α-quartz SiO2(0001) with a geminal silanol density of 9.7 nm⁻², C atom (in C8H26N4Sn; bonded to 3 H and N; one of 8 alike) of reacted Sn(NMe2)4 (turned into C8H26N4Sn (with H2 from the slab, on O)), coverage 0.70 per nm² / PBEsol ΔSCF on r2SCAN+rVV10 geometries (remark: not checked against measurements; other products may be lower) / ΔEB(C 1s) vs. gas-phase Sn[N(CH3)2]4 (C bonded to 3 H and N) 0.57 eV
pristine (0001) facet of α-phase Al2O3, C atom (in C6H16NSi; bonded to 3 H and C; one of 4 alike) of reacted SiH3(NiPr2) (split into C6H16NSi (on Al and O) and H (on Al)), coverage 0.73 per nm² / HSE06 ΔSCF on r2SCAN+rVV10 geometries (remark: not checked against measurements; other products may be lower) / chemical shift ΔEb of the carbon 1s binding energy relative to carbon bonded to 3 hydrogen atoms and to carbon in SiH3(NiPr2) vapour -0.34 eV
Mo(110) surface with a 1/2 ML (2×1) oxygen overlayer in threefold sites, C atom (in C2H5; bonded to 2 H and C, and to 2 Mo of the surface) of reacted GaEt3 (split into C4H10Ga (on O) and C2H5 (on Mo)), coverage 0.89 per nm² / r2SCAN ΔSCF on r2SCAN+rVV10 geometries (remark: not checked against measurements; other products may be lower) / core-level C 1s binding-energy shift (relative to C bonded to 2 H, C and Ga in gaseous GaEt3, after adding the adsorbate-free surface's work function) -0.82 eV / initial-state part of the C 1s shift (relative to C bonded to 2 H, C and Ga in gaseous GaEt3, after adding the adsorbate-free surface's work function) 1.86 eV / final-state (screening) part of the C 1s shift (relative to C bonded to 2 H, C and Ga in gaseous GaEt3, after adding the adsorbate-free surface's work function) -2.68 eV
bare amorphous InGaZnO4, C atom (in C2H5S; bonded to 3 H and C) of reacted EtSH (split into C2H5S (on Zn) and H (on O)), coverage 0.86 per nm² / HSE06 ΔSCF on r2SCAN+rVV10 geometries (remark: not checked against measurements; one small patch, and a learned potential made the glass; other products may be lower) / binding-energy shift of the C 1s photoelectron peak relative to C attached to 3 H and one C in gaseous ethanethiol -0.10 eV
pristine iridium (111) substrate, C atom (in C10H8Ru; bonded to H, 2 C and Ru; C-C 1.42 to 1.45 Å, C-Ru 2.21 Å; one of 4 alike) of reacted RuCp2 (split into C10H8Ru (on Ir) and 2 × H (on Ir)), coverage 0.98 per nm² / r2SCAN ΔSCF on r2SCAN+rVV10 geometries (remark: not checked against measurements; other products may be lower) / binding-energy shift ΔEB of the C 1s level from that of C bound to H, 2 C and Ru in gaseous Cp2Ru after addition of the adsorbate-free surface's work function φ -0.16 eV / initial-state part of the C 1s shift (relative to C bonded to H, 2 C and Ru in gaseous RuCp2, after adding the adsorbate-free surface's work function) 2.13 eV / final-state (screening) part of the C 1s shift (relative to C bonded to H, 2 C and Ru in gaseous RuCp2, after adding the adsorbate-free surface's work function) -2.29 eV
pristine β-Si3N4(0001), C atom (in C2H5Zn; bonded to 3 H and C) of reacted ZnEt2 (split into C2H5Zn (on N and Si) and C2H5 (on Si)), coverage 0.67 per nm² / HSE06 ΔSCF on r2SCAN+rVV10 geometries (remark: not checked against measurements; the surface is metastable, as it has a lower form; other products may be lower) / core-level C 1s binding-energy shift (relative to C bonded to 3 H and C in gaseous ZnEt2) -0.08 eV
pristine tungsten (110) substrate, C atom (in C2H5Al; bonded to 3 H and C) of reacted AlEt3 (split into C2H5Al (on W) and 2 × C2H5 (on W)), coverage 0.88 per nm² / r2SCAN ΔSCF on r2SCAN+rVV10 geometries (remark: not checked against measurements; other products may be lower; the hole is probably overscreened in this small cell; a charge-transfer final state, so the main line may lie higher) / core-level C 1s binding-energy shift (relative to C bonded to 3 H and C in gaseous AlEt3, after adding the adsorbate-free surface's work function) -0.37 eV / final-state (screening) part of the C 1s shift (relative to C bonded to 3 H and C in gaseous AlEt3, after adding the adsorbate-free surface's work function) -1.62 eV
clean h-La2O3(0001) surface, C atom (in C2H3O2; bonded to 2 O and C, and to La of the surface) of reacted acetic acid (split into C2H3O2 (on La) and H (on O)), coverage 0.83 per nm² / HSE06 ΔSCF on r2SCAN+rVV10 geometries (remark: not checked against measurements; other products may be lower; a little less sure, as it converged slowly) / chemical shift ΔEb of the carbon 1s binding energy relative to carbon bonded to 2 oxygen atoms and to carbon in AcOH vapour -2.00 eV
pristine ruthenium (0001) substrate, C atom (in C12H10Mo; bonded to H and 2 C, and to Ru of the surface) of reacted Mo(C6H6)2 (split into C12H10Mo (on Ru) and 2 × H (on Ru)), coverage 0.99 per nm² / r2SCAN ΔSCF on r2SCAN+rVV10 geometries (remark: not checked against measurements; other products may be lower) / core-level C 1s binding-energy shift (relative to C bonded to H, 2 C and Mo in gaseous Mo(C6H6)2, after adding the adsorbate-free surface's work function) -0.57 eV / initial-state part of the C 1s shift (relative to C bonded to H, 2 C and Mo in gaseous Mo(C6H6)2, after adding the adsorbate-free surface's work function) 1.92 eV / final-state (screening) part of the C 1s shift (relative to C bonded to H, 2 C and Mo in gaseous Mo(C6H6)2, after adding the adsorbate-free surface's work function) -2.49 eV
hydroxylated monoclinic HfO2(-111), with 2.3 terminal OH and 2.3 bridging OH per nm², C atom (bonded to H and 2 C; one of 2 alike) of intact adsorbed thiophene, coverage 0.76 per nm² / PBEsol ΔSCF on r2SCAN+rVV10 geometries (remark: not checked against measurements) / core-level C 1s binding-energy shift (relative to C bonded to H and 2 C in gaseous thiophene) -0.57 eV
pristine NiSi(010) in the Pnma setting with b as the smallest lattice parameter, C atom (bonded to 3 H and N; one of 4 alike) of intact adsorbed SiH2(NMe2)2, coverage 0.89 per nm² / PBEsol ΔSCF on r2SCAN+rVV10 geometries (remark: not checked against measurements; the thin slab distorts; the surface is metastable, as it has a lower form; the hole is probably overscreened in this small cell; a charge-transfer final state, so the main line may lie higher) / core-level C 1s binding-energy shift (relative to C bonded to 3 H and N in gaseous SiH2(NMe2)2, after adding the adsorbate-free surface's work function) -0.03 eV
bare cubic TaN(100), distorted, C atom (in C4F2; bonded to F and 2 C) of reacted hexafluorobutadiene (split into C4F2 (on N and Ta) and 4 × F (on Ta)), coverage 0.65 per nm² / RPBE ΔSCF on r2SCAN+rVV10 geometries (remark: not checked against measurements; the thin slab distorts; the surface is metastable, as it has a lower form; the slab is probably too thin, so it may be 0.4 eV off; other products may be lower) / core-level C 1s binding-energy shift (relative to C bonded to 2 C and F in gaseous C4F6, after adding the adsorbate-free surface's work function) -4.68 eV
clean RuAl(110), C atom (in C2H5Ga; bonded to 3 H and C) of reacted GaEt3 (split into C2H5Ga (on Al and Ru) and 2 × C2H5 (on Ru)), coverage 1.00 per nm² / r2SCAN ΔSCF on r2SCAN+rVV10 geometries (remark: not checked against measurements; other products may be lower; the hole is probably overscreened in this small cell; a charge-transfer final state, so the main line may lie higher) / ΔEB(C 1s) relative to C bonded to 3 H and C in GaEt3(g), after adding the adsorbate-free surface's work function Φ -0.54 eV / final-state (screening) part of the C 1s shift (relative to C bonded to 3 H and C in gaseous GaEt3, after adding the adsorbate-free surface's work function) -1.65 eV
AlN(10-10), with one NH2 on each top Al and one H on each top N, C atom (in C2H5Al; bonded to 2 H, C and Al) of the adsorbed product of the step N-H* + N-AlEt2* → (N)2AlEt* + C2H6 (earlier: AlEt3 monomer binds at N-H and loses Et as C2H6), coverage 1.08 per nm² / r2SCAN ΔSCF on r2SCAN+rVV10 geometries (remark: not checked against measurements; the product may have lower forms) / C 1s binding energy shift relative to C bonded to 2 H, C and Al in gas-phase triethylaluminum -1.42 eV / initial-state part of the C 1s shift (relative to C bonded to 2 H, C and Al in gaseous AlEt3) -0.39 eV / final-state (screening) part of the C 1s shift (relative to C bonded to 2 H, C and Al in gaseous AlEt3) -1.03 eV
clean TiN(100), C atom (bonded to H, O and C, and to Ti of the surface) of intact adsorbed benzaldehyde, coverage 0.86 per nm² / RPBE ΔSCF on r2SCAN+rVV10 geometries (remark: not checked against measurements) / core-level C 1s binding-energy shift (relative to C bonded to H, O and C in gaseous benzaldehyde, after adding the adsorbate-free surface's work function) -4.95 eV
SiO2 on diamond(111), C atom (bonded to 1 O at 1.42 Å and 3 C at 1.54 to 1.55 Å; 0.7 Å into the diamond from the interface) in a stack / PBEsol ΔSCF on HSE06 geometries (remark: atoms' shifts narrowly missed their lab check; one small model of the interface) / core-level C 1s binding-energy shift (relative to the mean line inside the diamond) 1.35 eV / initial-state part of the C 1s shift (relative to the mean line inside the diamond) 1.09 eV / final-state (screening) part of the C 1s shift (relative to the mean line inside the diamond) 0.26 eV
clean GaN(10-10), C atom (in CH3; bonded to 3 H, and to Ga of the surface) of reacted InMe3 (split into CH3In (on Ga and N), CH3 (on N) and CH3 (on Ga)), coverage 1.01 per nm² / r2SCAN ΔSCF on r2SCAN+rVV10 geometries (remark: not checked against measurements; other products may be lower) / chemical shift ΔEb of the C 1s core level relative to C with 3 H and one In as bonded neighbours in an isolated In(CH3)3 molecule -1.09 eV / initial-state part of the C 1s shift (relative to C bonded to 3 H and In in gaseous InMe3) 0.28 eV / final-state (screening) part of the C 1s shift (relative to C bonded to 3 H and In in gaseous InMe3) -1.37 eV
bare Rh(111), C atom (in C6H5CoO; bonded to O and Co, and to 3 Rh of the surface) of the adsorbed product of the step CoCp(CO)2 → Co(C5H5)(CO)* + CO*, coverage 1.01 per nm² / r2SCAN ΔSCF on r2SCAN+rVV10 geometries (remark: not checked against measurements; the product may have lower forms) / C 1s core-level shift (CLS) referenced to gaseous CpCo(CO)₂ (C bonded to O and Co) after addition of the adsorbate-free substrate's work function -2.39 eV / initial-state part of the C 1s shift (relative to C bonded to O and Co in gaseous CoCp(CO)2, after adding the adsorbate-free surface's work function) 0.80 eV / final-state (screening) part of the C 1s shift (relative to C bonded to O and Co in gaseous CoCp(CO)2, after adding the adsorbate-free surface's work function) -3.19 eV
HfZrO4 (Pc), C on O's site next to C on O's site, polar orthorhombic phase, Hf and Zr in alternate (001) planes, charge +2, on the O site with 2 Hf at 2.04 to 2.13 Å and 1 Zr at 2.17 Å and the O site with 2 Hf at 2.04 to 2.14 Å and 1 Zr at 2.17 Å, atom: C with 1 C at 1.25 Å, 2 Hf at 2.31 to 2.39 Å and 1 Zr at 2.60 Å, part of the defect / r2SCAN ΔSCF (remark: such values missed their lab check) / C 1s binding energy minus that of carbon substituting for oxygen in charge state -2 4.64 eV / initial-state C 1s binding-energy shift with respect to the C_O defect with charge -2 3.95 eV / core-hole screening contribution to the C 1s binding-energy shift with respect to substitutional C_O with charge -2 0.69 eV
Si0.5Ge0.5(100)-(2×1):H with one H per dimer atom, C atom (in C5H3F6O2; bonded to 2 C and O) of reacted hexafluoroacetylacetone (enol) (turned into C5H3F6O2 (with H from the slab, on Si)), coverage 0.82 per nm² / HSE06 ΔSCF on r2SCAN+rVV10 geometries (remark: not checked against measurements; one random arrangement of the alloy; other products may be lower) / C 1s core-level shift vs. gas-phase hexafluoroacetylacetone (reference C bonded to O and 2 C, 1.31, 1.36 and 1.52 Å from its non-H neighbours) -2.76 eV
pristine cobalt (0001) substrate, C atom (in C4H10Ga; bonded to 2 H, C and Ga; one of 2 alike) of reacted GaEt3 (split into C4H10Ga (on Co) and C2H5 (on Co)), coverage 1.19 per nm² / r2SCAN ΔSCF on r2SCAN+rVV10 geometries (remark: not checked against measurements; other products may be lower) / core-level C 1s binding-energy shift (relative to C bonded to 2 H, C and Ga in gaseous GaEt3, after adding the adsorbate-free surface's work function) -1.30 eV / initial-state part of the C 1s shift (relative to C bonded to 2 H, C and Ga in gaseous GaEt3, after adding the adsorbate-free surface's work function) 1.05 eV / final-state (screening) part of the C 1s shift (relative to C bonded to 2 H, C and Ga in gaseous GaEt3, after adding the adsorbate-free surface's work function) -2.35 eV
pristine copper (111) substrate, C atom (in CH3O; bonded to 3 H and O) of reacted Ge(OMe)4 (split into C3H9GeO3 (on Cu) and CH3O (on Cu)), coverage 1.14 per nm² / r2SCAN ΔSCF on r2SCAN+rVV10 geometries (remark: not checked against measurements; other products may be lower) / core-level C 1s binding-energy shift (relative to C bonded to 3 H and O in gaseous Ge(OMe)4, after adding the adsorbate-free surface's work function) -1.49 eV / initial-state part of the C 1s shift (relative to C bonded to 3 H and O in gaseous Ge(OMe)4, after adding the adsorbate-free surface's work function) 0.81 eV / final-state (screening) part of the C 1s shift (relative to C bonded to 3 H and O in gaseous Ge(OMe)4, after adding the adsorbate-free surface's work function) -2.30 eV
bare (001) surface of C54-TiSi2, C atom (bonded to 3 H and C) of intact adsorbed GaEt3, coverage 0.64 per nm² / RPBE ΔSCF on r2SCAN+rVV10 geometries (remark: not checked against measurements; the thin slab distorts; the surface is metastable, as it has a lower form; at best metastable, as a reacted form is lower) / ΔEB(C 1s) relative to C bonded to 3 H and C in GaEt3(g), after adding the adsorbate-free surface's work function Φ -1.58 eV
pristine aluminum (111) substrate, C atom (bonded to 2 O and C, and to Al of the surface) of intact adsorbed acetic acid, coverage 0.91 per nm² / PBEsol ΔSCF on r2SCAN+rVV10 geometries (remark: not checked against measurements) / C 1s core-level shift (CLS) referenced to C with 2 O and one C as neighbors in the free AcOH molecule, with the surface's pre-adsorption work function added -4.43 eV
(OH + H)/Si(100)-(2×1) (one pair per dimer, all OH on one side of the row), C atom (in C4H8O; bonded to H, O and C, and to Si of the surface) of reacted butanal (inserted into a surface Si-Si bond), coverage 0.85 per nm² / PBEsol ΔSCF on r2SCAN+rVV10 geometries (remark: not checked against measurements; other products may be lower) / core-level C 1s binding-energy shift (relative to C bonded to H, O and C in gaseous butanal) -3.57 eV